We ran DFT-PBEsol on a V_N^× center in C4HgMnN4S4 [P1, triclinic] (28-atom host supercell) (remark: doubtful: it relaxed to a cell whose proportions differ from the given one's by over 8%) and found that its net spin moment of the cell is 7 μB and its largest spin moment on one atom is 3.849 μB.
When Zr substituting for Nb (site 2 of 2) in Nb2MoO8 [P1] (1 in 6) is calculated with DFT-r2SCAN, the net spin moment of the cell is 1 μB and the largest spin moment on one atom is 0.821 μB.